Simulation summary

Task: estimate the rev-vdW-DF2//r2SCAN+rVV10 result for the reaction Si-H* + Mn(EtCp)2 → Si-Mn(EtCp)* + EtCpH (ligand exchange on a hydrogen-ended surface) on silicon (100)-(2×1) surface, dimer dangling bonds each saturated by one H (1.18 nm² simulation cell) (remark: not checked against measurements; a higher saddle may lie on the way; a spin crossing wasn't calculated; its electronic state is in doubt; the path was followed in a higher electronic state; the saddle covers only a later part of the step).
Answer: ΔE‡ (from the adsorbed state) 1.02 eV and max(E_j − E_i) over all states i and later states j of the reaction path, including the desorbed state 1.84 eV

Q: What does HSE06-D3(BJ)//r2SCAN+rVV10 with a CCSD(T) cluster correction give for the etch step (*O)3Si(SH) + HF(g) + H2O(g) → (*O)3SiF + H2O(g) + H2S(g) (HF replacing SH, with H2O as the proton's relay) on α-cristobalite SiO₂(101) slab terminated by 4.9 single Si–OH groups per nm² of surface (lateral cell size: 1.63 nm²) (remark: r2SCAN+rVV10 missed its lab check on barriers)?
A: The barrier height ΔE‡ above the adsorbed pre-reaction complex is 1.51 eV.

Task: estimate the HSE06-D3(BJ)//r2SCAN+rVV10 result for the etch step (*Ge)(*GeH)GeCl2 → the surface without it + GeCl2(g) (GeCl2 leaving; once the site has reacted with 1 HCl) on (110)-oriented germanium in which every top surface atom carries one H atom (lateral cell size: 1.36 nm²) (remark: r2SCAN+rVV10 missed its lab check on barriers).
Answer: reaction barrier 1.23 eV and backward barrier from the surface-bound products 0.76 eV

Task: estimate the HSE06-D3(BJ)//r2SCAN+rVV10 with a ωB97M-V cluster correction result for the etch step (*N)Si(OH)3 + H2O(g) + H2O(g) → *NH + H2O(g) + Si(OH)4(g) (H2O breaking the last Si-N back bond, with a second H2O as the proton's relay; once the site has reacted with 2 H2O) on OH/NH-terminated β-Si₃N₄(0001) (6.0 OH/nm², 6.0 NH/nm²) (lateral cell size: 1.50 nm²) (remark: r2SCAN+rVV10 missed its lab check on barriers; a higher saddle may lie on the way; the reference surface relaxed to a lower form; the surface is metastable, as it has a lower form).
Answer: barrier height ΔE‡ above the adsorbed pre-reaction complex 2.15 eV, transition state energy E_TS referenced to the free reactants 1.04 eV and backward barrier from the surface-bound products 2.51 eV